First-principles data

* ReMoS2Te2 [P3m1], Sb substituting for Te (next to 3 Re), 1 in 8: rSCAN (remark: doubtful: it includes the strain energy of another functional's geometry) substitution energy -0.4 eV
* GeSi7 [Pm], Bi substituting for Ge, 1 in 4: DFT-r2SCAN substitution energy 1.8 eV
* Zr2N [P42/mnm], O substituting for N, 1 in 8: MACE-MPA-0 (machine-learned potential) substitution energy -1.6 eV
* monoclinic digallium trisulfide, bromine substitutional on sulfur (site 3 of 3), 1 out of 18: PW91 (remark: doubtful: it includes the strain energy of another functional's geometry) substitution energy 0.9 eV
* TiCo4Al [F-43m], Pb substituting for Al, 1 in 4: DFT (LDA) (remark: doubtful: it includes the strain energy of another functional's geometry) substitution energy 2.1 eV
* Ge2SiN4 [Cc], gallium substitutional on germanium (site 1 of 2), 1 out of 8: MACE-MPA-0 (machine-learned potential) substitution energy 0.0 eV
* ordered InP0.5Sb0.5 [R3m], cadmium substitutional on indium (next to 1 P and 3 Sb), 1 out of 14: DFT-PBEsol substitution energy 0.4 eV
* zinc gallium oxide (ZnGa2O4) [I4_1/amd], gold substitutional on zinc, 1 out of 4: DFT-PBEsol substitution energy 5.2 eV